Simulation summary

Sr2Zn7Al in C222, Na_Sr, sublattice concentration 1/6 by HSE06 -> substitution energy 1.40 eV
Cd2Hg3Se3Te2 in Cm, Cl_Se (site 3 of 3), sublattice concentration 1/9 by HSE06 (remark: doubtful) -> substitution energy -0.18 eV
Ta3B2 in P4/mbm, Au_Ta (12-fold site), sublattice concentration 1/18 by PBEsol -> substitution energy 1.59 eV
4Hc-TaSe2 in P6_3mc, Hf_Ta (site 1 of 2), sublattice concentration 1/16 by PET-MAD-S 1.6 (machine-learned potential) (remark: doubtful: it includes the strain energy of another functional's geometry) -> substitution energy -0.89 eV